DFT results

LaYCuZn (space group P4mm) by PBEsol → electronic density of states near the Fermi level (within about 0.2 eV) 0.974 states/eV per atom, mean carrier speed at the Fermi energy 3.059 10⁵ m/s, G_H 25.76 GPa, polycrystalline Young's modulus (Hill) 68.11 GPa, C11 84.52 GPa, C12 52.86 GPa
AgYPd₂ (space group P4/mmm, no. 123) by r2SCAN → electronic density of states near the Fermi level (within about 0.2 eV) 0.328 states/eV per atom, mean carrier speed at the Fermi energy 5.546 10⁵ m/s, direction-averaged Drude plasma frequency 4.496 eV, ω_p (basal plane) 4.648 eV, c-axis Drude plasma frequency 4.177 eV, product of resistivity and electron mean free path, averaged over directions 17.18 10⁻¹⁶ Ω m²
NiSi (space group Pmmn, no. 59) by AM05 → electronic density of states near the Fermi level (within about 0.2 eV) 0.275 states/eV per atom, mean carrier speed at the Fermi energy 5.922 10⁵ m/s
MgTi₂Zr (space group P4mm, no. 99) by WC → electronic density of states near the Fermi level (within about 0.2 eV) 0.820 states/eV per atom
Ga₂NAs (space group R3m, no. 160), at 12 GPa by WC → electronic density of states near the Fermi level (within about 0.2 eV) 0.130 states/eV per atom
NbRuCuAl (space group F4̄3m, no. 216) by PBEsol → electronic density of states near the Fermi level (within about 0.2 eV) 0.931 states/eV per atom, mean carrier speed at the Fermi energy 2.546 10⁵ m/s, G_H 44.84 GPa, polycrystalline Young's modulus (Hill) 125.3 GPa, C11 225.9 GPa, C12 191.3 GPa
Ti₂GeC MAX phase by HSE06 → electronic density of states near the Fermi level (within about 0.2 eV) 0.286 states/eV per atom
Hf₂Ge (space group I4/mcm, no. 140), -2% biaxial strain in the (001) plane by r2SCAN → electronic density of states near the Fermi level (within about 0.2 eV) 0.385 states/eV per atom, avg. in-plane stress (+ = tension) -6.619 GPa
Zr₂ZnAl₃ (space group R3̄m, no. 166) by SCAN → electronic density of states near the Fermi level (within about 0.2 eV) 0.503 states/eV per atom
SrHgSn (space group P6₃mc, no. 186), +2% uniaxial strain along [0001] by BEEF-vdW → electronic density of states near the Fermi level (within about 0.2 eV) 0.213 states/eV per atom, E(ε) − E(0) 0.813 meV atom⁻¹, axial stress under uniaxial loading (tensile positive) 0.442 GPa
Rb₂WOCl₅ (space group I4mm, no. 107), -0.75% uniaxial strain along [001] by PBEsol → electronic density of states near the Fermi level (within about 0.2 eV) 0.418 states/eV per atom, E(ε) − E(0) 0.088 meV atom⁻¹, axial stress under uniaxial loading (tensile positive) -0.113 GPa
SnMoGe₂ (space group Pmc2₁, no. 26) by r2SCAN → electronic density of states near the Fermi level (within about 0.2 eV) 0.191 states/eV per atom
HfZr₃CN₂ (space group Imm2, no. 44) by mTASK → electronic density of states near the Fermi level (within about 0.2 eV) 0.534 states/eV per atom
Y3N2 (space group R-3m) by vdW-DF3-opt2 → electronic density of states near the Fermi level (within about 0.2 eV) 0.662 states/eV per atom
TaB2 (space group I41/amd) by optB88-vdW → electronic density of states near the Fermi level (within about 0.2 eV) 0.305 states/eV per atom
VWCN (space group P3m1) by OFR2 → electronic density of states near the Fermi level (within about 0.2 eV) 0.197 states/eV per atom, mean carrier speed at the Fermi energy 2.727 10⁵ m/s
Y₂AsSe (space group Pmmn, no. 59), on the lattice of La2AsSe by PBEsol → electronic density of states near the Fermi level (within about 0.2 eV) 0.360 states/eV per atom
TiWN (space group P31m, no. 157) by r²SCAN+rVV10 → electronic density of states near the Fermi level (within about 0.2 eV) 0.380 states/eV per atom
AgIn (space group P4/nmm, no. 129) by HSE06 → electronic density of states near the Fermi level (within about 0.2 eV) 0.359 states/eV per atom
RhRu₃ (space group P6₃/mmc, no. 194) by HSE06 (remark: doubtful) → electronic density of states near the Fermi level (within about 0.2 eV) 0.632 states/eV per atom
Ti₂Ru₃In (space group P4/mmm, no. 123) by HISS+SOC → electronic density of states near the Fermi level (within about 0.2 eV) 0.328 states/eV per atom
Cs₂HgBr (space group Cmcm, no. 63) by LDA (remark: doubtful) → electronic density of states near the Fermi level (within about 0.2 eV) 0.399 states/eV per atom
LaInSi (space group Pmmm) by HSE06 → electronic density of states near the Fermi level (within about 0.2 eV) 0.235 states/eV per atom
MoPtNi₂ (space group I4̄m2, no. 119) by GAM → electronic density of states near the Fermi level (within about 0.2 eV) 0.834 states/eV per atom, mean carrier speed at the Fermi energy 2.738 10⁵ m/s